DFT results

Task: estimate the r2SCAN+rVV10 result for C₁₂H₁₄Cl₂N₂Sn (P2₁/c).
Answer: 5p-projected electron count per Sn site in the occupied bands 1.4, Sn 5p-band center vs. VBM (occupied states) -3.24 eV, 2p-projected electron count per C site in the occupied bands 2.9, C 2p-band center vs. VBM (occupied states) -4.50 eV, 3p-projected electron count per Cl site in the occupied bands 5.6 and Cl 3p-band center vs. VBM (occupied states) -1.07 eV